DFT results

We ran r2SCAN meta-GGA on (0001) cleavage with Mn replacing Ru atoms at the fracture plane in Ru (space group P6₃/mmc) (3.95 Mn atoms/nm² (1 per 4 primitive surface cells), charge-neutral supercell, cleaved between atomic layers 2.13 Å apart) (remark: this method missed its lab check; r2SCAN probably overstates the clean faces' magnetism) and found that its change in the relaxed work of separation per Mn atom (its segregation energy from the crystal to the new surface, negative if it embrittles) is -0.56 eV and its relative change in the relaxed work of separation (from the pure crystal's) is -6.2 %.